Calculated properties

crystal  space group  theory  net magnetic moment [μB per atom]
LiCu2Sn  Pmmn  r2SCAN meta-GGA  0.0
RuSb2As2  P2_1/c  r²SCAN+rVV10  0.0
AlLaSrSiO6  F-43m  r2SCAN meta-GGA  0.0
TiMgSb2F12  P3  r²SCAN+rVV10  0.0